According to DFT (PBEsol), MgTiRuIr (F-43m, #216) has a formation energy of -0.51 eV/atom.
According to DFT (PBEsol), Mg2Zn3Se4Te (R3m, #160) has a formation energy of -0.77 eV/atom.